Simulation summary

Q: What does PET-OMat-S (machine-learned potential) give for Sn substituting for Ta (4-fold site) in Ta5B2P (Fmmm) (1 in 20)?
A: The ΔE_sub is 3.71 eV.

Q: What does PBEsol+SOC give for UFeGa intermetallic (#189)?
A: The D(E) averaged from about 0.4 eV below to about 0.4 eV above E_F is 1.747 states/eV per atom, the largest atomic spin magnetic moment is 0.416 μB and the maximum absolute local orbital moment is 0.373 μB.

Q: What does MACE-MPA-0 (machine-learned potential) give for Se substituting for P (next to 2 Ga and 2 In) in In3Ga2P2As3 (Cm) (1 in 6)?
A: The ΔE_sub is -0.23 eV.

Task: estimate the HISS result for a (010) film of AcLaS4 (about 8 Å thick (on the ordered crystal's own axes), with Sc for the outermost Ac).
Answer: electron affinity (EA) 3.14 eV

Task: estimate the HISS result for Co3NiPt4 intermetallic (#1).
Answer: net spin moment 1.12 μB per atom

Q: What does LDA give for the (11-20) face of CoPt2Ni4 intermetallic (#160) (slab thickness = 6.5 Å)?
A: The D(E) averaged from about 0.2 eV below to about 0.2 eV above E_F is 1.721 states/eV per atom, the near-E_F spin polarization is -69.05 % and the largest atomic spin magnetic moment is 1.957 μB.

Q: What does r2SCAN give for SrAg2GaGe (strontium silver gallium germanide) (#107)?
A: The lattice parameter a is 4.523 Å and the lattice constant c is 10.55 Å.

Task: estimate the r2SCAN result for KRhTe2 (P-3m1).
Answer: lattice parameter a 4.100 Å, lattice constant c 7.763 Å, density 5.835 g/cm³, average nearest-neighbour interatomic distance 2.901 Å and smallest interatomic separation 2.701 Å

Task: estimate the r2SCAN result for the (100) surface of SrAgAl2Si (Imm2) (8.4 Å film).
Answer: work function φ 3.71 eV

Q: What does r2SCAN give for InGa2As3 (indium gallium arsenide) (#115)?
A: The lattice parameter a is 4.105 Å and the lattice constant c is 17.51 Å.

Task: estimate the r2SCAN result for the (101) face of BaBe2N2 (barium beryllium nitride) (#140) (slab thickness = 4.7 Å).
Answer: ionization potential (IP) 2.79 eV

Q: What does HSE06 give for the Sn_Ge defect (9-fold site) in ScNi6Ge4 (scandium nickel germanide) (#187) (1 of 12 replaced) (remark: doubtful: it includes the strain energy of another functional's geometry)?
A: The ΔE_sub is 1.03 eV.

Task: estimate the PBEsol result for ZrV3C4 (zirconium vanadium carbide) (#166).
Answer: formation enthalpy -0.55 eV/atom

Task: estimate the HSE06 result for the (100) face of Pd4Ge (palladium germanide) (#65) (slab thickness = 4.0 Å) (remark: doubtful: it includes the strain energy of another functional's geometry).
Answer: γ_surf 1.21 J m⁻²

Q: What does r2SCAN+D3(BJ)+SOC give for the (100) face of PtCu3 intermetallic (#139) (slab thickness = 5.6 Å)?
A: The work function φ is 4.86 eV.

Task: estimate the HSE06 result for the (11-20) face of PdPbF6 (palladium lead fluoride) (#166) (slab thickness = 7.3 Å).
Answer: γ_surf 0.12 J m⁻²

Task: estimate the r2SCAN+rVV10 result for the V_Hf[0] defect (site 3 of 4) in Hf4SnSe9Te (#8) (supercell size: 30 atoms).
Answer: calculated largest gap near E_F 0.304 eV and calculated gap between the highest occupied and lowest unoccupied levels 0.000 eV

Task: estimate the r2SCAN+rVV10 result for the (010) face of Fe2CoNi3 intermetallic (#65) (slab thickness = 20.9 Å).
Answer: work function φ 4.78 eV

Q: What does HSE06 give for the V_Rh[0] defect (site 1 of 3) in Sr2Rh4Sn3Bi intermetallic (#115) (supercell size: 30 atoms)?
A: The D(E) averaged from about 0.4 eV below to about 0.4 eV above E_F is 0.413 states/eV per atom.

Q: What does EV93 give for an atomically thin sheet of InSb2S4F?
A: The ionization potential (IP) is 5.62 eV.

Q: What does LDA give for the (101) face of Mg2Sc2Co intermetallic (#139) (slab thickness = 12.3 Å)?
A: The work function φ is 3.07 eV.

Task: estimate the vdW-DF-cx result for CaPdBi intermetallic (#216).
Answer: D(E) averaged from about 0.2 eV below to about 0.2 eV above E_F 0.720 states/eV per atom and average band velocity magnitude at E_F 4.652 10⁵ m/s

Task: estimate the r2SCAN result for the H_i[0] defect in CsLiHgF6 (cesium lithium mercury fluoride) (#149) (supercell size: 27 atoms).
Answer: max. displacement of host atoms 2.512 Å

Task: estimate the PBEsol result for the (010) face of WRu6Al5 intermetallic (#65) (slab thickness = 6.3 Å).
Answer: work function φ 4.72 eV

Q: What does r2SCAN give for the (10-11) face of ω-titanium (slab thickness = 20.5 Å)?
A: The D(E) averaged from about 0.2 eV below to about 0.2 eV above E_F is 1.064 states/eV per atom.

Task: estimate the MACE-MPA-0 (machine-learned potential) result for Mg2Sn2GeO8 (#12) (remark: without LO-TO splitting).
Answer: highest phonon wavenumber at q = 0 (without LO–TO splitting) 692 cm⁻¹

Task: estimate the MS-PBEl result for the (10-11) face of CaMg3 intermetallic (#194) (slab thickness = 15.7 Å).
Answer: D(E) averaged from about 0.2 eV below to about 0.2 eV above E_F 0.610 states/eV per atom

Task: estimate the PBEsol result for the Cu_Au defect in Pt6AuSn intermetallic (#123) (1 of 4 replaced).
Answer: D(E) averaged from about 0.4 eV below to about 0.4 eV above E_F 0.879 states/eV per atom

Task: estimate the r2SCAN result for a neutral Sb-on-Pd antisite (11-fold site) in BaPd6Sb4 (P-6m2) (33-atom cell).
Answer: max. displacement of host atoms 0.890 Å

Q: What does PBEsol+DMFT give for the (100) surface of FePt2Ni8 (C2/m) (12.3 Å film)?
A: The long-time d-shell moment in the paramagnet (maximum over sites) is 2.610 μB and the largest instantaneous d-shell moment m_inst is 2.812 μB.

Task: estimate the r2SCAN result for the Pt_Ni[0] defect (site 4 of 4) in Mn2PtNi9 intermetallic (#65) (supercell size: 24 atoms).
Answer: average outward breathing displacement of the defect's nearest neighbours 0.046 Å and max. displacement of host atoms 0.069 Å

Q: What does LDA give for LaCu2P2 (lanthanum copper phosphide) (#129) (remark: doubtful: it includes the strain energy of another functional's geometry)?
A: The formation enthalpy is -0.75 eV/atom.